DFT results

Calculations on an O atom (in C5H9O2; bonded to C, and to Hf of the surface; one of 2 alike) of reacted tBuCOOH (split into C5H9O2 (on Hf) and H (on O)) on amorphous HfO2 with 6.7 OH per nm² (coverage 0.84 per nm²) with r²SCAN ΔSCF on r²SCAN+rVV10 geometries (remark: its lab check passed, but had no case like this; one small patch, and a learned potential made the glass; other products may be lower) yield an O 1s core-level binding energy (CLBE, from the surface's pre-adsorption vacuum level, aligned to one measured peak) of 536.22 eV, an O 1s binding energy shift relative to the substrate peak of 1.87 eV, an initial-state O 1s chemical shift referenced to the substrate signal of 0.91 eV and an O 1s final-state shift vs. the substrate line of 0.96 eV.

Calculations on initially bare Pt(111), after adsorbing 15.0 O per nm² (0.80 nm² cell) with rev-vdW-DF2//r²SCAN+rVV10 (remark: a rebuilt layer, which a real surface needn't reach; r2SCAN+rVV10 missed its lab check on level shifts; r2SCAN+rVV10's magnetism here may be an artefact) yield a work function of 6.28 eV and a shift in work function (ΔΦ) caused by the surface modification of 0.36 eV.

Calculations on the removal of one surface atom as Ir(g) on Ir(111) surface carrying 1.3 adsorbed chlorine atoms per nm², with no termination before adsorption (0.76 nm² surface cell) with rev-vdW-DF2//r²SCAN+rVV10 (remark: not checked against measurements; an upper bound) yield a removal energy of the most easily removed site found, with surface species providing any ligands of 8.89 eV.

Calculations on an O atom (neighbours Zn at 1.89 Å (which has 3 O), Zn at 1.95 Å (4 O), Zn at 1.96 Å (4 O), Zn at 2.06 Å (4 O); 2.47 Å from the defect) at interstitial H (charge 0; as H on metal; nearest metals Zn at 1.8 Å, Zn at 1.9 Å, Zn at 2.2 Å, Zn at 2.6 Å and Zn at 2.8 Å) in a-GaZnO (Ga:Zn = 1:1) with HSE06 on r²SCAN geometries (remark: a learned potential made the glass; the structure isn't a minimum in HSE06; this form is never the stable one in HSE06) yield a s-orbital spin population in the atom's PAW sphere of 0.004 electrons and an α minus β p-electron population in the atom's PAW sphere of 0.123 electrons.